DFT results

formula; space group; method; cell volume per atom [Å³/atom]
Ga2Ra2Se5; Pbca, orthorhombic; r²SCAN+rVV10; 30.2
Co3Pd4Rh2; I4/mmm, tetragonal; r2SCAN; 13.6